Computed values

| Compound | Space group | System | Method | Remark | Result |
|---|---|---|---|---|---|
| Ti2N2O | Cmc21 | at the lattice parameters of Ge2N2O | r2SCAN | - | theoretical direct band gap 2.397 eV |
| Ti3Nb3SnSb | R3 | - | PBE | doubtful: it includes the strain energy of another functional's geometry | ΔE_f -0.28 eV per atom |